Simulation summary

amorphous In-Ga-Zn-O (In:Ga:Zn = 1:3:2), O atom (bonded to 2 In and 2 Zn at 1.91 to 2.18 Å), defect-free, quenched sample 4 / LAK on r2SCAN geometries (remark: such values missed their lab check; a learned potential made the glass) / ¹⁷O NMR quadrupolar coupling parameter C_Q: 3.28 MHz
carbon-bridged OSG (SiCOH) with bridging CH2:O = 1:3 (model Si32C16O48H32), reaction Si-O + HBr → Si-Br + H-O of one molecule with one Si-O bond, at one 1.62 Å bond picked as typical, with the attacked Si bonded to 4 O, and the leaving O to 2 Si at an angle of 136° to the bond / r2SCAN on r2SCAN+rVV10 geometries (remark: the same calculation in r2SCAN+rVV10 missed its lab check on reaction energies; the glass is a bond-switching model; the attacked bond doesn't fully break) / ΔEr with respect to the isolated gas molecule and the empty glass host (exothermic if < 0): 1.51 eV
hydroxylated α-Al2O3(0001) (15.3 bridging OH/nm²), band of the bend of OH bonded to two Al and Hf (mixed with the symmetric Hf-O stretch of O bonded to two Al and Hf; the 2nd highest in wavenumber of 3 such; 2 modes per cell) at the reacting site after the step O-H* + O-HfCl3* → (O)2HfCl2* + HCl (earlier: HfCl4 binds at O-H and loses Cl as HCl), 1.4 nm² cell / r2SCAN+rVV10 (remark: such values missed their lab check in r2SCAN+rVV10; the product may have lower forms) / ν̃_harm of the band's lowest-wavenumber component: 871 1/cm / max. harmonic freq. in the band: 881 1/cm
coplanar Se vacancy pair on neighbouring sites in free-standing 1T-ZrSe2 monolayer / r2SCAN+rVV10 (remark: depends on the cell's size; not checked against measurements) / Eb (positive if bound) for neutral pair from neutral constituents: -0.25 eV
wolfram (Im-3m, #229), random distribution of interstitial boron, 3.0 per 100 lattice sites / DFT-PBEsol / calculated density: 19.3 g/cm³ / ΔV/V0 vs. the defect-free crystal with equal site count (uncertainty ≥ 0.5 percentage points): 1.8 %
GaSe (monolayer, free-standing), defect: V_Se / dielectric-dependent range-separated hybrid r2SCAN (remark: such values missed their lab check) / E(2+/+) - E_VBM: 0.45 eV / E_CBM - E(2+/+): 3.29 eV / (+2/+1) charge transition level relative to the vacuum level: -6.34 eV / E(+/0) - E_VBM: 0.87 eV / E_CBM - E(+/0): 2.87 eV / (+1/0) charge transition level relative to the vacuum level: -5.93 eV
amorphous Ga-Zn-O with Ga:Zn = 1:2, Zn atom (bonded to 4 O; to 5 O without the defect; 2.04 Å from the defect) at an O vacancy holding one H (charge -1; as H on metal; the missing O was bonded to 1 Ga and 3 Zn; nearest metals Zn at 1.5 Å, Zn at 1.6 Å, Zn at 1.8 Å, Zn at 2.0 Å and Zn at 3.3 Å) / DFT-r2SCAN (remark: not checked against measurements; a learned potential made the glass; metals trap two of the electrons, and in HSE06 such forms are almost never as stable as charge +1; without the cell's charged background, about 0.2 eV higher per unit of positive charge; with the core hole its sign may differ) / Zn 1s BE shift (initial state only) vs. mean Zn BE of the defect-free film: 0.23 eV / Zn 1s binding energy shift without final-state effects, relative to the same atom in the absence of the defect: 0.76 eV
β-Ga2O3 (C2/m), Mg on Ga's site next to N on O's site, in its lowest form at each charge / DFT-r2SCAN (remark: the supercell may bias an open shell's anisotropy; not checked against measurements) / min eig(Pij), elastic dipole tensor, q = +3, EF − E_VBM = 0 (positive for expansion): 5.2 eV / intermediate principal value of the elastic dipole tensor (positive = expansive) for charge state +3, Fermi level at the VBM: 15.3 eV / most positive principal value of the elastic dipole tensor for charge state +3, Fermi level pinned at the VBM (positive for an expansive defect): 21.8 eV
amorphous Ga-Zn oxide (Ga:Zn = 2:1), Zn atom (bonded to 4 O at 1.91 to 2.09 Å), defect-free, quenched sample 1 / HSE06 on r2SCAN geometries (remark: such values missed their lab check; a learned potential made the glass) / ⁶⁷Zn quadrupolar coupling constant C_Q: 27.6 MHz
elementary step c-(C(CH)CCHCHCH)* → CHCCHCHCHC* on the silicon-terminated IrSi(011) surface (cell with b < a < c) / r2SCAN+rVV10//rev-vdW-DF2 (remark: the same calculation in rev-vdW-DF2 missed its lab check; a much lower path may exist) / activation barrier relative to the adsorbed reactant: 1.63 eV
amorphous In-Ga-O with In:Ga = 3:1, In atom (bonded to 5 O and 1 H; to 5 O without the defect; 1.97 Å from the defect) at an O vacancy holding one H (charge +1; as H on metal; the missing O was bonded to 3 In and 1 Ga; nearest metals In at 2.0 Å, In at 2.2 Å, In at 2.3 Å, Ga at 2.9 Å and In at 3.7 Å) / DFT-r2SCAN (remark: such values missed their lab check, which had only other elements; a learned potential made the glass) / ¹¹⁵In NQCC (C_Q): 200 MHz / EFG tensor asymmetry: 0.74
unmodified copper (111), ordered monolayer of the thiol C11H24S (R-SH → RS* + ½ H2, R = undecyl), 4.55 molecules per nm², 1 per cell / rev-vdW-DF2 (remark: not checked against measurements; without the metal adatoms that real thiolates bind) / reaction energy per molecule relative to the uncoated surface and gas-phase molecules (negative = favorable): -1.97 eV / area-normalized reaction energy with respect to the uncoated substrate and the vapor (negative values favorable): -9.0 eV/nm²
(2×1) reconstruction of clean Si(001), band of the P-H stretch of PH2 bonded to Si (2 modes per cell) at the reacting site after the step PH3(g) → PH2* + H* (at the two atoms of one dimer (bare Si and bare Si)), 2.4 nm² cell / DFT-PBEsol (remark: not checked against measurements; the product may have lower forms; rough, from few k-points) / IIR per cell (in-plane, x + y): 15 km/mol
zinc blende AlN doped with 33.3% Er on the cation sites, stress-free, one quasi-random Al32Er16N48 cell / HSE06 on r2SCAN+rVV10 geometries (remark: not checked against measurements) / ΔE vs. wurtzite (B4): 100.9 meV per formula unit
β-Si3N4(0001) with 6.0 OH/nm² and 6.0 NH/nm², reaction O-H* + SiMe3(NMe2) → O-SiMe3* + HNMe2 (SiMe3(NMe2) = (dimethylamino)trimethylsilane), 1.50 nm² cell, gas at 10 Pa / transition-state theory on r2SCAN+rVV10 (remark: not checked against measurements; the slab has a lower form) / Arrhenius activation energy of the gaseous product's desorption step, 250 °C: 0.38 eV / base-10 logarithm of the Arrhenius A factor for release of the gaseous product from the surface, in s⁻¹, at 250 °C: 16.3 / decadic logarithm of the rate constant for release of the gaseous product from the surface in s⁻¹ at 250 °C: 12.6
elementary step *MoI → *Mo + *I on the Si-terminated (110) surface of Mo3Si / harmonic transition-state theory on optB88-vdW//rev-vdW-DF2 (remark: the same calculation in rev-vdW-DF2 missed its lab check on barriers) / 200 °C forward rate constant, log10(k/s⁻¹): 2.7 / 300 °C forward rate constant, log10(k/s⁻¹): 4.4 / 400 °C forward rate constant, log10(k/s⁻¹): 5.6 / log10 of the backward rate constant in site⁻¹ s⁻¹ at 300 °C and unit coverages: 10.9
gas-phase reaction B(OEt)3 → BH(OEt)2 + MeCHO / ωB97M-V//PBE0-D3(BJ) (remark: not checked against measurements) / ΔH‡ (298 K), one step: 284.7 kJ mol⁻¹ / ΔG‡ (298 K, 1 bar), one step: 282 kJ mol⁻¹ / ΔG‡ (500 K, 1 bar), one step: 279 kJ mol⁻¹ / ΔG‡ (700 K, 1 bar), one step: 277 kJ mol⁻¹
bare Mo(110) slab, reaction SiH3(NiPr2) → C6H16NSi* + H* (by C-H scission; SiH3(NiPr2) = (diisopropylamino)silane), 1.12 nm² cell, gas at 10 Pa / transition-state theory on rev-vdW-DF2//r2SCAN+rVV10 (remark: this method missed its lab check on sticking probabilities; with estimated vibrations) / log k (base 10, k in s⁻¹) for the surface reaction from the adsorbed state at 250 °C: 6.4
product complex for the gas-phase ligand-exchange reaction Pt(CH2CHCH2)2 + SiH2Cl2 → Pt(CH2CHCH2)Cl + SiH2ClCH2CHCH2, singlet / r2SCAN-D4//ωB97X-D3(BJ) (remark: not checked against measurements) / H_rel (298 K, separated reactants as zero): -39.4 kJ mol⁻¹
one I atom filling a single Pt vacancy 4.0 Å beneath the Si-terminated (011) facet of PtSi, axes b < a < c / RPBE on rescaled rev-vdW-DF2 geometries (remark: the same calculation in rev-vdW-DF2 missed its lab check on pure metals; a whole plane shifted sideways, so it may depend on the slab's size; metastable, as a structure with a displaced host atom lies over 1 eV lower) / substitutional formation energy E_f (μ_I from gaseous HI minus 1/2 H2, μ_Pt from bulk solid Pt): 6.19 eV
ionization equilibrium [Co(C2H3O2)(H2O)5]⁺ ⇌ H⁺ + [Co(C2H3O2)(OH)(H2O)4] in aqueous media, ligand, in any protonation state: acetate / r2SCAN-D4/SMD//B3LYP-D4 with no outer waters and a literature proton hydration energy (remark: the same calculation in ωB97M-V/SMD missed its lab check; the method's mean absolute error on like measurements is 4.0 log units) / acidity constant pK_a at 25 °C: 11.2
O vacancy with added H near the amorphous SiO2/amorphous InGaZnO4 interface, 0.8 Å into the amorphous InGaZnO4 from interface 1 / HISS (remark: one site in one model; the passivant doesn't stay bonded at the defect; not checked against measurements) / energy gain on capture of a free H atom (positive if bound) without change of the charge state +1: 4.03 eV
amorphous In-Zn-O with In:Zn = 1:5, Zn atom (neighbours O at 1.94, 1.95, 1.96 and 2.09 Å; nearest metal Zn at 2.91 Å; 2.46 Å from the defect) at interstitial H (charge +1; as a hydroxyl; nearest metals Zn at 2.4 Å, Zn at 2.5 Å, Zn at 2.5 Å, Zn at 2.6 Å and Zn at 2.7 Å) / DFT-r2SCAN (remark: not checked against measurements; a learned potential made the glass; includes a lasting rearrangement of the glass; without the cell's charged background, about 0.2 eV higher per unit of positive charge; with the core hole its sign may differ) / Zn 1s BE shift (initial state only) vs. mean Zn BE of the defect-free film: 0.02 eV / Zn 1s binding energy shift without final-state effects, relative to the same atom in the absence of the defect: 0.29 eV
B1 magnesium monoxide, Cl(O), charge +1, atom: O with 6 Mg at 1.94 to 2.13 Å, 4.3 Å from the defect / DFT-r2SCAN / O Bader charge q (ground state): -1.66 e / O Bader charge variation ΔQ with respect to the perfect lattice: 0.01 e